Computed values

Crystal  Case  Theory  Remark  log10 of the association constant at 25 °C
the aqueous equilibrium [V(H2O)6]³⁺ + C6H5O7³⁻ ⇌ [V(C6H5O7)(H2O)3] + 3 H2O  ligand, in any protonation state: citrate  PBE0-D3(BJ)/SMD//B3LYP-D4 with no outer waters  the same calculation in ωB97M-V/SMD missed its lab check; the method's mean absolute error on like measurements is 10.0 log units  40.4